Crystal; Symmetry; Case; Method; Remark; Result
aqueous Si–N hydrolysis of the Si(NHSiH3)F2-NHSiH3 cluster model of SiN_x with water as the attacking species; -; 3 additional explicit water molecules, pure water, associative mechanism; LC-ωPBE-D3(BJ)/SMD//B3LYP-D4; this method missed its lab check; relative free energy of the product complex (PC) at 25 °C, with the sum of the isolated reactants set to zero -24.2 kJ/mol
non-crystalline Si3N4 functionalized with NH2 at 4.3 groups/nm² and NH at 4.3 groups/nm²; -; "F atom (in F3Si; bonded to Si; one of 3 alike) of reacted SiF4 (split into F3Si (on N) and F (on Si)), coverage 0.86 × 10¹⁴ cm⁻²"; r²SCAN ΔSCF on r²SCAN+rVV10 geometries; "its lab check passed, but had no case like this; one small patch, and a learned potential made the glass; the surface is metastable, as it has a lower form; other products may be lower"; F 1s binding energy (referenced to the vacuum level of the adsorbate-free surface, calibrated to one measured line) 691.21 eV
the reaction HCl* → Cl* + H* on hexagonal MoSi2(10-11); -; -; non-spin-polarized r²SCAN+rVV10//rev-vdW-DF2; "the same calculation in rev-vdW-DF2 missed its lab check; these minima needn't be the lowest"; "forward energy barrier measured from the nearest reactant-side minimum along the reaction path 0.203 eV; reverse barrier height measured from the first local minimum past the saddle point 1.573 eV"
N dopant at the O site of amorphous Ga-Zn-O with cation ratio Ga:Zn = 1:5; -; at an O site with original Zn–O bond lengths of 1.82, 2.05, 2.12 and 2.18 Å; HSE06; "a learned potential made the glass; not checked against measurements, and a related check on crystals missed; one site in one model"; transition level (+/−) above E_v 1.19 eV
NbPtGe; Pnma; r2SCAN structure, axes b < a < c; r2SCAN; -; "resistivity–mean free path product for transport along a, constant-λ approximation 20.8 ×10⁻¹⁶ Ω m²; ρλ along the b axis at constant λ 22.1 ×10⁻¹⁶ Ω m²; (ρ₀λ)_c, constant mean free path 18.4 ×10⁻¹⁶ Ω m²; ρλ (constant λ, from direction-averaged σ) 20.3 ×10⁻¹⁶ Ω m²"
F dopant at the O site of amorphous In-Ga-O with cation ratio In:Ga = 1:1; -; O site with O–In bonds of 2.05, 2.06 and 2.09 Å before defect formation, ε_F at the CBM, μ = ½E(F2) and ½E(O2); HISS; "a learned potential made the glass; not checked against measurements; one site in one model; the ion has left its site, so it's more like an interstitial near a neutral vacancy"; formation energy in charge state -1 0.26 eV
gaseous gallium monochloride (GaCl); -; Ga atom (bonded to Cl), isolated molecule; RPBE ΔSCF on r²SCAN+rVV10 geometries; its lab check passed, but lacked some of these elements; Ga 2p3/2 binding energy shift relative to Ga bonded to 3 C in gas-phase trimethylgallium 2.18 eV
gas-phase reaction SiI3N(CH3)2 → CH3NCH2 + SiHI3; -; -; transition-state theory on r²SCAN-D4//PBE0-D3(BJ) with Lindemann falloff; the same calculation in ωB97M-V missed its lab check on main-group rates; log10 of the rate constant in s⁻¹ at 300 °C in 100 Pa of N2 -12.1
silicon vacancy close to the Si(001)/Si3N4 interface; -; depth 1.1 Å in Si (interface 2), 2 N + 2 Si coordination; r2SCAN; "one site in one model; one charge is only metastable; includes a wider rearrangement of the stack; not converged with the cell's size; the same calculation in HSE06 missed its lab check"; "thermodynamic transition level ε(+2/+1) relative to the Si valence band maximum 1.48 eV; thermodynamic transition level ε(+1/0) relative to the Si valence band maximum -0.59 eV"
dissociative electron capture by SiCl(NH2)2 in the gas phase giving SiCl(NH2) + NH2⁻; -; -; ωB97M-V//ωB97X-D3(BJ); not checked against measurements; thermodynamic energy threshold E_thr at 0 K 1.69 eV
the gas-phase reaction Pt(MeCp)Me3 + NH3 → PtMe3(NH2) + MeCpH; -; -; PBE0-D3(BJ); not checked against measurements; "reaction enthalpy at 298 K 162.2 kJ/mol; reaction entropy ΔS_r (298 K, 1 bar) 44 J/(mol K)"
gaseous B(O)H⁺; -; doublet, cation of: hydridooxoboron; ωB97X-D3(BJ); -; "stockholder (Hirshfeld) charge on B 0.75 e; stockholder (Hirshfeld) charge on O 0.13 e; stockholder (Hirshfeld) charge on H 0.12 e; Hirshfeld N_α − N_β for the B atom 0.13; Hirshfeld N_α − N_β for the O atom 0.87; Hirshfeld N_α − N_β for the H atom 0.00"
acetic acid-induced Hf–O scission in Hf(OH)3-OHf(OH)3 (a cluster mimicking HfO2) in aqueous medium; -; 3 additional explicit H₂O, etchant at 1 mol L⁻¹, path starting with binding of the new group at the metal center; LC-ωPBE-D3(BJ)/SMD//B3LYP-D4; "this method missed its lab check; in ωB97M-V/SMD it lies below a neighboring minimum, so is no barrier from that side; includes the metal's uptake of water; the metal may hold too few waters; forms with a further bridge, which can be much lower, were left out"; Gibbs energy ΔG of transition state 2 (transfer of hydrogen) relative to the infinitely separated reactants at 25 °C -108.7 kJ/mol
Ni(111) with adsorbed HfCl4 and no other surface species or termination layer; -; undissociated, 1.20 molecules/nm²; r²SCAN+rVV10; -; "shortest bond from adsorbate Hf to surface Ni 2.28 angstrom; shortest bond from adsorbate Cl to surface Ni 2.41 angstrom; largest adsorption-induced change in Hf-Cl bond length 0.177 angstrom"
the gas-phase dissociation Rh(CO)(CNMe) → Rh(CNMe) + CO; -; CNMe: methyl isocyanide; B2GP-PLYP-D3(BJ)//ωB97X-D3(BJ); not checked against measurements; dissociation energy at 0 K 1.95 eV
Cl dissociation step SiClN(C(CH3)(NCH(CH3)2))(CH(CH3)2)(ad) → SiN(C(CH3)(NCH(CH3)2))(CH(CH3)2)(ad) + Cl(ad) on the Ni/Si-terminated NiSi(111) slab; -; -; harmonic transition-state theory on optB88-vdW//rev-vdW-DF2; "the same calculation in rev-vdW-DF2 missed its lab check on barriers; the surface itself rearranges"; "200 °C forward rate constant, log10(k/s⁻¹) 9.6; 300 °C forward rate constant, log10(k/s⁻¹) 10.2; 400 °C forward rate constant, log10(k/s⁻¹) 10.6"